Simulation summary

compound & space group & functional & remark & mixing energy relative to Au$_{3}$VSe$_{4}$ and Ag$_{3}$VSe$_{4}$ in the P$\bar{4}$3m structure [meV/atom] \\
\hline
VAu$_{2}$AgSe$_{4}$ & P$\bar{4}$2m & hybrid DFT (HSE06) & doubtful: the cell and its end members may not have kept one structure & -0.594 \\